First-principles data

- MnNi$_2$Zn (space group Fm-3m, #225): r2SCAN meta-GGA magnetic polarization J 1.22 T, spin polarization at the Fermi level 26 %
- TlMgUCl$_6$ (space group P-31c, #163): r2SCAN+U magnetic polarization J 0.12 T